Computed values

According to PBEsol, a (101) slab of thallium gallium ditelluride (TlGaTe$_2$) (space group I4/mcm) (slab thickness = 10.5 Å) has an ionization potential of 4.68 eV.
At the MACE-MPA-0 (machine-learned potential) level, Cd$_{Hg}$ in ordered Hg$_{0.5}$Zn$_{0.5}$S (space group P3m1) (1-in-9 replacement) shows an energy of substitution of -1.04 eV.
At the rev-vdW-DF2 level, MoCrAl (space group I4mm) shows an average DOS within approximately ±0.4 eV of the Fermi level of 0.758 states/eV per atom.
At the PBEsol level, TaSiC$_2$(11$\bar{2}$0) (space group P6$_3$mc) (slab thickness = 6.4 Å) shows a γ$_{surf}$ of 2.05 J m⁻².
At the PBEsol+D3 level, V$_{Si}$[0] (8-fold site) in Al$_8$C$_3$Si$_3$ (space group P$\bar{1}$) (28-atom simulation cell) shows an average DOS within approximately ±0.4 eV of the Fermi level of 0.247 states/eV per atom.
At the PBE level, the (100) surface of TiTaAl4 (space group P2/m) (12.1 Å film) shows an average DOS within approximately ±0.2 eV of the Fermi level of 0.457 states/eV per atom.
According to PBEsol, ordered Hf$_{0.2}$Zr$_{0.8}$Se$_2$(0001) (space group R$\bar{3}$m) (slab thickness = 15.0 Å) has a γ$_{surf}$ of 0.68 J m⁻².
At the PBE level, the (110) surface of Heusler VMn2Al (space group Fm-3m) (4.1 Å film) (remark: doubtful) shows a total magnetic moment per atom of 0.72 μB/atom.